Computed values

Within DFT-r2SCAN, an interstitial Ti atom (Ti_{i}) in Ni2Al3 in #164 is found to have a relaxation volume (180-site supercell) of 9.7 Å³, a distance from the defect atom to the nearest Al atom of 2.60 Å and a Bader charge of the Ti defect atom of 1.07 e. Ni on the In site (Ni_{In}) in cubic indium oxide (in its lowest form at each charge) was studied in DFT-HSE06 (remark: not checked against measurements), where its relaxation volume (charge +1, Fermi level at the valence band top) equals -12.6 Å³, its relaxation volume (charge +1, Fermi level at the conduction band bottom) equals -6.6 Å³, its slope of the formation energy with tensile biaxial strain in the (001) plane (charge +1, Fermi level at the valence band top) equals 137 meV/%, its slope of the formation energy with tensile strain under uniaxial stress along [110] (charge +1, Fermi level at the valence band top, minimum over orientations) equals 28 meV/% and its slope of the formation energy with tensile strain under uniaxial stress along [110] (charge +1, Fermi level at the valence band top, maximum over orientations) equals 65 meV/%. An interstitial H atom (H_{i}) in alpha-quartz silica (in the lowest form on its migration path) was studied in DFT-PBEsol (remark: a rival form or path lies close; not checked against measurements), where its relaxation volume (charge -1, Fermi level at the valence band top) equals 17.1 Å³ and its relaxation volume (charge -1, Fermi level at the conduction band bottom) equals 4.6 Å³. Off-center O on the Ru site in ruthenium monosilicide (RuSi) in #221 was studied in DFT-r2SCAN, where its relaxation volume (216-site supercell) equals -0.6 Å³, its distance from the defect atom to the nearest Si atom equals 1.76 Å, its displacement of the O defect atom from the center of its site equals 1.12 Å and its Bader charge of the O defect atom equals -1.60 e. W on the Ni site (W_{Ni}) in B2 nickel monoaluminide in #221 was studied in RPBE (remark: not checked against measurements), where its relaxation volume equals 8.9 Å³, its slope of the formation energy with tensile biaxial strain in the (001) plane equals -57 meV/% and its slope of the formation energy with tensile strain under uniaxial stress along [100] equals -17 meV/%. A N antisite on the O site (N_{O}) in sinoite (disilicon dinitride oxide) (in its lowest form at each charge) was studied in DD-r2SCAN (remark: not checked against measurements), where its relaxation volume (charge -1, Fermi level at the valence band top) equals 4.2 Å³, its relaxation volume (charge -1, Fermi level at the conduction band bottom) equals -5.9 Å³, its slope of the formation energy with tensile biaxial strain in the (001) plane (charge -1, Fermi level at the valence band top) equals -108 meV/% and its slope of the formation energy with tensile strain under uniaxial stress along [100] (charge -1, Fermi level at the valence band top) equals -98 meV/%. A pair made of a Ga-site vacancy and Hf on the In site (V_{Ga}–Hf_{In}) in IGZO (InGaZnO4) in #10 (with its cations ordered, in its lowest form at each charge) was studied in DFT-HSE06 (remark: not checked against measurements), where its relaxation volume (charge -1, Fermi level at the valence band top) equals 3.1 Å³ and its relaxation volume (charge -1, Fermi level at the conduction band bottom) equals -0.6 Å³. Within DFT-HSE06, a pair made of an interstitial H atom and an interstitial H atom (H_{i}–H_{i}) in hafnon (hafnium silicate) (in its lowest form at each charge) (remark: not checked against measurements) is found to have a relaxation volume (charge -2, Fermi level at the valence band top) of 4.8 Å³, a relaxation volume (charge -2, Fermi level at the conduction band bottom) of -3.1 Å³, a slope of the formation energy with tensile biaxial strain in the (001) plane (charge -2, Fermi level at the valence band top) of 38 meV/% and a slope of the formation energy with tensile strain under uniaxial stress along [100] (charge -2, Fermi level at the valence band top) of 18 meV/%. Re on a lattice site (Re_{Si}) in silicon (Si) (in its lowest form at each charge) was studied in DFT-r2SCAN, where its relaxation volume (charge 0) equals 1.7 Å³, its slope of the formation energy with tensile biaxial strain in the (001) plane (charge 0, minimum over orientations) equals -22 meV/%, its slope of the formation energy with tensile biaxial strain in the (001) plane (charge 0, maximum over orientations) equals 4 meV/%, its slope of the formation energy with tensile strain under uniaxial stress along [110] (charge 0, minimum over orientations) equals -10 meV/% and its slope of the formation energy with tensile strain under uniaxial stress along [110] (charge 0, maximum over orientations) equals 2 meV/%. An interstitial Fe atom (Fe_{i}) in 4H-silicon carbide (in its lowest form at each charge) was studied in DD-r2SCAN (remark: not checked against measurements), where its relaxation volume (charge +1, Fermi level at the valence band top) equals 9.4 Å³, its relaxation volume (charge +1, Fermi level at the conduction band bottom) equals 9.8 Å³, its slope of the formation energy with tensile biaxial strain in the (001) plane (charge +1, Fermi level at the valence band top) equals -309 meV/% and its slope of the formation energy with tensile strain under uniaxial stress along [100] (charge +1, Fermi level at the valence band top) equals -123 meV/%. Interstitial H in HfO2 in Pca21 (in its lowest form at each charge) was studied in DD-r2SCAN (remark: not checked against measurements), where its relaxation volume (charge +1, Fermi level at the valence band top) equals 1.6 Å³, its relaxation volume (charge +1, Fermi level at the conduction band bottom) equals 3.4 Å³, its slope of the formation energy with tensile biaxial strain in the (001) plane (charge +1, Fermi level at the valence band top) equals -26 meV/% and its slope of the formation energy with tensile strain under uniaxial stress along [100] (charge +1, Fermi level at the valence band top) equals -32 meV/%. The H–vacancy complex in cobalt (Co) in #225 (ferromagnetic, H next to 5 Co) was studied in RPBE (remark: rough, from a coarse k-mesh), where its relaxation volume equals -2.3 Å³. Within DD-r2SCAN, As on the Ga site (As_{Ga}) in beta-gallium oxide (in its lowest form at each charge) (remark: not checked against measurements) is found to have a relaxation volume (charge +2, Fermi level at the valence band top) of 1.0 Å³, a relaxation volume (charge +2, Fermi level at the conduction band bottom) of 15.3 Å³, a slope of the formation energy with tensile biaxial strain in the (001) plane (charge +2, Fermi level at the valence band top) of -3 meV/% and a slope of the formation energy with tensile strain under uniaxial stress along [100] (charge +2, Fermi level at the valence band top) of -10 meV/%. Within DFT-r2SCAN, a pair made of an As-site vacancy and P on the As site (V_{As}–P_{As}) in gallium arsenide (GaAs) (in the lowest form on its migration path) (remark: a rival form or path lies close; this method missed its lab check) is found to have a relaxation volume (charge +1, Fermi level at the valence band top) of -12.4 Å³ and a relaxation volume (charge +1, Fermi level at the conduction band bottom) of 5.3 Å³. An interstitial H atom (H_{i}) in C-type scandium oxide (in the lowest form on its migration path) was studied in DFT-r2SCAN (remark: not checked against measurements), where its relaxation volume (charge +1, Fermi level at the valence band top) equals 2.6 Å³ and its relaxation volume (charge +1, Fermi level at the conduction band bottom) equals 3.9 Å³. N on the Si site (N_{Si}) in FeSi-type cobalt monosilicide was studied in RPBE (remark: not checked against measurements), where its relaxation volume equals 1.0 Å³, its local moment on the solute equals 0.0 μB, its change in the total moment from the defect equals 0.0 μB, its slope of the formation energy with tensile biaxial strain in the (001) plane equals -15 meV/% and its slope of the formation energy with tensile strain under uniaxial stress along [100] equals -5 meV/%. Within r2SCAN (VASP), substitutional Ga on the Sc sublattice at an anti-phase boundary on (111) in scandium trialuminide (Al3Sc) in #221 (with a shift of 1/2[1-10]) is found to have a relaxation volume (far from the fault) of 0.7 Å³. An interstitial H atom (H_{i}) in cubic yttrium oxide in #206 (in the lowest form on its migration path) was studied in DFT-HSE06 (remark: not checked against measurements), where its relaxation volume (charge +1, Fermi level at the valence band top) equals 2.7 Å³ and its relaxation volume (charge +1, Fermi level at the conduction band bottom) equals 7.3 Å³. Within DFT-r2SCAN, off-center O on W's site in W5Si3 in I4/mcm (the 16k W site) is found to have a relaxation volume (192-site supercell) of 1.4 Å³, a distance from the defect atom to the nearest Si atom of 1.64 Å, a displacement of the O defect atom from the center of its site of 1.10 Å and a Bader charge of the O defect atom of -1.46 e. Ru on Co's site next to a vacancy of Co in fluorite-type CoSi2 in Fm-3m (in the lowest form on its migration path) was studied in DFT-PBEsol (remark: a rival form or path lies close; not checked against measurements), where its relaxation volume equals 1.0 Å³. Within DFT-r2SCAN, Os on the Mg site (Os_{Mg}) in magnesium oxide (MgO) (in its lowest form at each charge) (remark: not checked against measurements) is found to have a relaxation volume (charge +2, Fermi level at the valence band top) of 5.6 Å³ and a relaxation volume (charge +2, Fermi level at the conduction band bottom) of 25.2 Å³. F trapped at a vacancy in Mo in Im-3m (F next to 5 Mo) was studied in DFT-r2SCAN (remark: rough, from a coarse k-mesh), where its relaxation volume equals -2.1 Å³. Ni on the Si site (Ni_{Si}) in titanium disilicide (TiSi2) in #70 (with a the shortest axis and c the longest) was studied in DFT-r2SCAN, where its relaxation volume (192-site supercell) equals 0.9 Å³, its distance from the defect atom to the nearest Si atom equals 2.43 Å and its Bader charge of the Ni defect atom equals -0.55 e. Within DD-r2SCAN, Mg on the Ga site (Mg_{Ga}) in gallium nitride (GaN) (in its lowest form at each charge) (remark: not checked against measurements) is found to have a relaxation volume (charge 0) of 2.9 Å³.